Calculated properties

Task: estimate the r²SCAN+rVV10 result for C9H9N3O6RbS2V (P-1).
Answer: hydrostatic pressure coefficient of the energy gap -70.5 meV/GPa, computed derivative of the band gap with respect to ln V 1.15 eV, computed derivative of the smallest direct gap with respect to ln V 1.05 eV and modulus of hydrostatic compression 16.3 GPa

Q: What does DFT-r2SCAN give for SrLaInO4 (Pca21)?
A: The hydrostatic pressure coefficient of the energy gap is 41.2 meV/GPa, the computed derivative of the band gap with respect to ln V is -4.86 eV, the computed derivative of the smallest direct gap with respect to ln V is -4.86 eV and the modulus of hydrostatic compression is 118 GPa.